Simulation summary

r²SCAN gives a substitutional S impurity at the N site in Ga₂NAs (space group R3m) (1 out of 7) a lattice parameter a of 3.691 angstrom, a c of 17.92 angstrom, an average distance from the dopant site to its 4 nearest neighbors of 2.527 angstrom and a relative variation of the volume per atom of 4.993 %.